First-principles data

| Formula | Space group | Theory | Remark | Density of states within about 0.4 eV of the Fermi level [states/eV per atom] |
|---|---|---|---|---|
| Hf$_3$TaS$_7$Se | #156 | r2SCAN+D3(BJ) | doubtful | 0.211 |
| Hf$_2$Ti$_3$Rh | #166 | r²SCAN | - | 1.170 |